DFT results

Formula; Symmetry; Theory; Atomic volume [Å^3/atom]
Cu2 Sb2 Sr1; P4/nmm; r2SCAN meta-GGA; 22.5